r²SCAN+U predicts that CuVO₇Se₂ in P2₁/c, no. 14 has a net moment of 0.00 μB per atom.

r²SCAN+rVV10, without spin-orbit coupling, over all directions predicts that AgAl3As2Te2 in P-4m2 has a mean electron mass of 0.42 electron masses.